Ni3Sb in Pmmn | r2SCAN | K$_0$: 188 GPa
Li2MgCl4 in Imma | r2SCAN | K$_0$: 32 GPa
GaRb$_2$CsO$_3$ in #12 | r²SCAN+rVV10 | K$_0$: 43 GPa
Tm2Zr2O5Te2 in I4/mmm | r²SCAN+rVV10 | K$_0$: 54 GPa
TiLaRbO$_4$ in #129 | r2SCAN | K$_0$: 88 GPa
Mo$_{13}$Ba$_4$O$_{14}$N$_7$ in #123 | r2SCAN | K$_0$: 231 GPa
Os4Pt5Pb in Cmmm | PBE | K$_0$: 225 GPa
CrIrO4 in Cmmm | r²SCAN+U | K$_0$: 246 GPa
TiSiAs in #139 | r2SCAN | K$_0$: 132 GPa
Cr3B in Pm-3n | r2SCAN | K$_0$: 298 GPa
GdAg2 in Imma | r2SCAN | K$_0$: 73 GPa
Zn$_2$TiZr in #225 | r2SCAN | K$_0$: 119 GPa
CsAuF6 in R-3 | r²SCAN+rVV10 | K$_0$: 20 GPa
BaPb in Cmcm | r2SCAN | K$_0$: 27 GPa
Bi$_3$Na$_3$O$_8$ in #6 | r2SCAN | K$_0$: 68 GPa
samarium nickel germanide (SmNi2Ge2) in P4/nmm | PBE | K$_0$: 120 GPa
ullmannite nickel antimony sulfide | PBE | K$_0$: 97 GPa
C15 ZrCo2 in Fd-3m | PBE | K$_0$: 159 GPa; vs experiment: bulk modulus = 153 GPa
Zn$_6$Na$_2$O$_7$ in #12 | r2SCAN | K$_0$: 85 GPa
CePd4In3 in P4/mmm | PBE | K$_0$: 97 GPa
ScAgSn in P-62m | r2SCAN | K$_0$: 87 GPa
MnScC$_2$ in #194, NM calculation | r2SCAN | K$_0$: 224 GPa
NdCrO3 in Pnma | PBE | K$_0$: 175 GPa
GaMn$_2$NbTi in #107 | r2SCAN | K$_0$: 143 GPa
NiLuAs in #194 | r2SCAN | K$_0$: 123 GPa
Cs2ZrSe3 in Cmcm | r2SCAN | K$_0$: 21 GPa
AcYF$_6$ in #31 | r²SCAN+rVV10 | K$_0$: 99 GPa
YNaCl$_4$ in #13 | PBE | K$_0$: 17 GPa
Li2AgNbO4 in Pmn21 | r2SCAN | K$_0$: 66 GPa
SnAgLa in #216 | r2SCAN | K$_0$: 66 GPa
Pt$_5$Ir$_2$Ni$_7$Ta$_6$ in #12 | r2SCAN | K$_0$: 261 GPa
Os$_3$V in #221 | PBE | K$_0$: 339 GPa